The (20-21) surface of 2H-BaNiO3 in P63/mmc (ending in half a plane of Ni over O) was studied in r2SCAN+U, where its surface energy equals 1.4 J/m².

The (31-1) surface of Pb<sub>2</sub>(SO<sub>4</sub>)F<sub>2</sub> in C2/c (O (out of PbOF) termination above PbF (out of PbOF) and S) was studied in r²SCAN, where its surface energy equals 0.3 J/m².

Hf on Ga's site next to interstitial O in β-Ga2O3 in C2/m was studied in HSE, where its binding energy (positive if they attract) (Hf_Ga(+1) + O_i(+1) → Hf_Ga–O_i(+2)) equals -0.18 eV, its binding energy (positive if they attract) (Hf_Ga(+1) + O_i(0) → Hf_Ga–O_i(+1)) equals 0.39 eV and its binding energy (positive if they attract) (Hf_Ga(+1) + O_i(-2) → Hf_Ga–O_i(-1)) equals 2.10 eV.

Within r²SCAN, the (001) surface of NiPd2Zn3 in P4/mmm (ending in half a plane of Zn over Pd, Zn and Ni) is found to have a tensile surface stress averaged over directions of 0.5 N/m.

Within DD-RSH-CAM, Mg on Ga's site in CuPt-ordered GaAlAs2 in R3m is found to have a transition level above valence band (0/-1) of 0.04 eV and a transition level below conduction band (0/-1) of 1.88 eV.

Within r²SCAN, magnesium dissolved at low concentration in Ti<sub>2</sub>AlN MAX phase (remark: it replaces Al; with a chemical potential of -0.78 eV for the replaced atom) is found to have a heat of solution from its element of 0.42 eV.

Within r²SCAN, the (100) surface of Sr3Au4Si4 in Immm (ending in Sr3Au4Si4 over Sr3Au4Si4) is found to have a work function of 3.6 eV.

CuAsCl in R-3m was studied in r2SCAN+rVV10, where its layer strain when freed equals -0.4 %, its layer spacing in the crystal equals 10.62 Å and its shortest contact between layers equals 3.61 Å.

Within r2SCAN+rVV10 with HSE06 band edges, an In vacancy in Ag<sub>2</sub>In<sub>2</sub>TeSe<sub>3</sub> in C2 (in the growth that favours it most) (remark: further charges may be stable) is found to have a formation energy with Fermi level in mid gap of 2.16 eV.

A neutral Sn vacancy in langasite-type La<sub>3</sub>Ga<sub>5</sub>SnO<sub>14</sub> (Sn-rich) was studied in r²SCAN, where its change of net moment equals 0.0 μB.

Within PBE0, F on O's site next to W on Hf's site in HfZrO4 in Pc (an ordered alloy) (remark: some electrons of F_O–W_Hf(-2) may be the host's own) is found to have a transition level above valence band (-1/-2) of 5.29 eV.

The (100) surface of Co<sub>2</sub>Ni<sub>3</sub>Cu in P4/mmm (a half layer of Ni termination above Co<sub>2</sub>Cu) was studied in r²SCAN, where its moment within spheres of topmost atoms (Ni) equals 0.82 μB and its moment within spheres of topmost atoms (Co) equals 2.06 μB.